Computed values

- PtCo$_3$ in Fmmm: GGA-PBEsol net spin moment 1.4 μ_B/atom
- Fe$_3$Pt$_4$Ni$_2$ in C2/m: HSE12s net spin moment 1.5 μ_B/atom
- Mg$_4$VO$_5$ in I4/m, (001) surface plane, film thickness 8.5 Å: N12-SX (remark: not the ground state) net spin moment 0.3 μ_B/atom
- NpN (neptunium nitride) in Fm$\bar{3}$m: DFT-LDA net spin moment 1.3 μ_B/atom [measured: saturation moment per atom 0.7 μB (NaCl type)]